## CoAu2Nb [P4/mmm, no. 123]
HSE06 hybrid DFT results
remark: doubtful: the cell isn't fully relaxed
net moment: 0.6 μB per atom